First-principles data

Compound; Symmetry; System; Functional; Result
second transition state in the aqueous cleavage of the Si-H bond of Si(SiH3)(SnH3)(OH)-H (a cluster model of SiGeSn) by F⁻; -; "3 further explicit waters, etchant at 1 mol/L, associative path; at this point: Si-H breaks and 3 H transfers"; B3LYP-D4/C-PCM; "interatomic distance r(Si-H) for the bond to the departing group 2.066 angstrom; magnitude of the imaginary frequency ν‡ 610 1/cm"
intermediate in the aqueous cleavage of the Si-H bond of SiH2(CH3)-H (a cluster model of hydrogen-rich SiC or SiCO) by F⁻; -; "3 further explicit waters, etchant at 1 mol/L, associative path; at this point: adduct"; B3LYP-D4/C-PCM; "interatomic distance r(Si-H) for the bond to the departing group 1.576 angstrom; Si–F bond distance (new bond) 1.946 angstrom; entering group–reaction centre–leaving group bond angle 175 °"
abstraction reaction SiH2Cl2 + Br → SiHCl2 + HBr in the gas phase; -; -; ωB97X-D3(BJ); "r(Si–H) of the reacting bond in the first reactant 1.47 angstrom; BO_Mayer(Si–H) of the reacting bond in reactant 1 0.94; Hirshfeld charge of Si in the first reactant 0.35 e"
third transition state in the aqueous cleavage of the Si-H bond of Si-H at a corner of a ten-atom cage cut from silicon and capped with H, as on a (111) face (a cluster model of silicon) by NH2O⁻; -; "3 further explicit waters, etchant at 1 mol/L, associative path; at this point: H transfer"; B3LYP-D4/C-PCM; "interatomic distance r(Si-H) for the bond to the departing group 4.388 angstrom; magnitude of the imaginary frequency ν‡ 1183 1/cm"
transition state in the aqueous cleavage of the Si-H bond of SiH2(GeH3)-H (a cluster model of SiGe) by water (helped by H3PO4); -; "3 further explicit waters, etchant at 1 mol/L, direct path with no adduct; at this point: Si-O forms, Si-H breaks and 4 H transfers"; B3LYP-D4/C-PCM; "interatomic distance r(Si-H) for the bond to the departing group 1.737 angstrom; magnitude of the imaginary frequency ν‡ 738 1/cm; Si···O distance for the bond being formed 1.951 angstrom; ∠(incoming group···central atom–leaving group) 174 °"
reactant complex of the gas-phase oxidative addition Rh(hfac)(CO) + SiH2Cl2 → RhH(SiHCl2)(hfac)(CO); -; "singlet; hfac: hexafluoroacetylacetonate"; ωB97X-D3(BJ); "silicon–hydrogen distance for the bond that the reaction cleaves 1.47 angstrom; Si-H Mayer bond order (bond broken by the reaction) 0.96; separation of the rhodium and silicon atoms between which the reaction forms a bond 2.29 angstrom; Mayer bond order of the Rh–Si bond formed in the reaction 0.89; separation of the rhodium and hydrogen atoms between which the reaction forms a bond 3.18 angstrom; Mayer bond order of the Rh–H bond formed in the reaction 0.00"
vapour-phase ligand metathesis SiH2(CH3)(N(CH3)2) + SiH4 → SiH3N(CH3)2 + SiH3CH3; -; -; ωB97X-D3(BJ); "r(Si–H) for the bond formed in the first product 1.49 angstrom; Mayer bond index for the Si-H bond formed in the first product 0.95; first product's Hirshfeld charge on silicon 0.34 e; length of the newly formed Si–C bond in the second product 1.87 angstrom; MBO of the newly formed Si–C bond in product 2 1.10; net charge on Si in the second product from Hirshfeld population analysis 0.31 e"
gas-phase reaction SiH(CH3)3 + HBr → SiBr(CH3)3 + H2; -; -; ωB97X-D3(BJ); "r(Si–H) of the reacting bond in the first reactant 1.49 angstrom; BO_Mayer(Si–H) of the reacting bond in reactant 1 0.94; Hirshfeld charge of Si in the first reactant 0.36 e; length of the reacting H–Br bond in the second reactant 1.42 angstrom; Mayer bond index for the H-Br bond that reacts in the second reactant 0.99"
intermediate in the aqueous oxidation of the Si-H bond of Si(OSiH3)2(SiH3)-H (a cluster model of silicon's native oxide) by ClO⁻; -; "3 further explicit waters, etchant at 1 mol/L, multistep oxidation; at this point: adduct"; B3LYP-D4/C-PCM; interatomic distance r(Si-H) for the bond to the departing group 1.484 angstrom
entrance-channel complex of the gas-phase PtCl2(CO) + SiHCl3 → PtH(SiCl3)Cl2(CO) oxidative addition; -; singlet; ωB97X-D3(BJ); "silicon–hydrogen distance for the bond that the reaction cleaves 1.46 angstrom; Si-H Mayer bond order (bond broken by the reaction) 0.95; separation of the platinum and silicon atoms between which the reaction forms a bond 3.57 angstrom; Mayer bond order of the Pt–Si bond formed in the reaction 0.00; separation of the platinum and hydrogen atoms between which the reaction forms a bond 4.05 angstrom; Mayer bond order of the Pt–H bond formed in the reaction 0.00"
intermediate in the aqueous oxidation of the Si-H bond of SiH(SiH3)2-H (a cluster model of silicon) by HO2⁻; -; "no further explicit waters, etchant at 1 mol/L, multistep oxidation; at this point: adduct"; B3LYP-D4/C-PCM; "interatomic distance r(Si-H) for the bond to the departing group 1.583 angstrom; Si–O bond distance (new bond) 1.880 angstrom; entering group–reaction centre–leaving group bond angle 173 °"
Mo; Im-3m; Si-H pair (Si on Mo's site and interstitial H), 108-site supercell; r2SCAN; Si–H distance in the lowest-energy configuration found 2.89 angstrom
the second transition state in the aqueous cleavage of the Si-H bond of Si(SiH3)(OH)2-H (a cluster model of silicon) by HF2⁻ with NH4⁺; -; "3 further explicit waters, etchant at 1 mol/L, its parts already together, associative path; at this point: Si-H breaks and 2 H transfers"; B3LYP-D4/C-PCM; "interatomic distance r(Si-H) for the bond to the departing group 1.779 angstrom; magnitude of the imaginary frequency ν‡ 979 1/cm"
product complex for the gas-phase abstraction reaction SiH3N(CH3)2 + F → SiH2N(CH3)2 + HF; -; doublet; ωB97X-D3(BJ); "silicon–hydrogen distance for the bond that the reaction cleaves 2.69 angstrom; Si-H Mayer bond order (bond broken by the reaction) 0.00; separation of the fluorine and hydrogen atoms between which the reaction forms a bond 0.96 angstrom; Mayer bond order of the F–H bond formed in the reaction 0.89"
gas-phase ligand exchange SiH2Cl2 + SiH4 → SiH3Cl + SiH3Cl; -; -; ωB97X-D3(BJ); "r_Si–H (new bond, product geometry) 1.48 angstrom; Mayer bond order of the product's new silicon–hydrogen bond 0.95; r_Si–Cl (new bond, product geometry) 2.05 angstrom; Mayer bond order of the product's new silicon–chlorine bond 1.13; Hirshfeld charge on Si in the product 0.34 e"